According to HISS, the (100) surface of Sr4CaS5 in I4/mmm (6.3 Å film) has an ionisation energy of 4.6 eV.
According to DFT (r2SCAN), the (001) surface plane of CsKO in C2/m (film 6.8 angstroms in thickness) has an ionisation energy of 1.9 eV.
According to r²SCAN+rVV10, the (001) surface plane of LiFeSn2O6 in C2/c (film 11.0 angstroms in thickness) (remark: not the ground state) has an ionisation energy of 6.8 eV.
At the hybrid DFT (HSE06) level, the (11-20) surface plane of MgPb3S2Se2 in R3m (film 10.3 angstroms in thickness) shows an ionisation energy of 4.9 eV.
At the TASK level, the (100) surface plane of PbB2Se4 in I422 (film 14.8 angstroms in thickness) shows an ionisation energy of 5.8 eV.
At the OFR2 level, the (110) surface plane of half-Heusler TiNiGe (film 11.9 angstroms in thickness) shows an ionisation energy of 4.2 eV.
According to DFT-PBEsol, the (001) surface of MgHf2O5 in Cmcm (10.4 Å film) has an ionisation energy of 5.4 eV.
According to r²SCAN+SOC, the (11-20) surface plane of SrAuP in P-6m2 (film 8.6 angstroms in thickness) has an ionisation energy of 3.6 eV.
At the DFT-PBEsol level, the (110) surface plane of K2PdF4 (potassium tetrafluoropalladate(II)) in C2/m (film 15.0 angstroms in thickness) shows an ionisation energy of 4.6 eV.
At the MVS level, the (11-20) surface of LaTlSeTe in R3m (6.7 Å film) shows an ionisation energy of 4.4 eV.
At the r²SCAN+rVV10 level, the (001) surface of KGaSe2 in C2/c (21.4 Å film) shows an ionisation energy of 5.6 eV.
According to MS0, the (010) surface plane of In2CrTeO8 in Cmmm (film 6.9 angstroms in thickness) has an ionisation energy of 7.2 eV.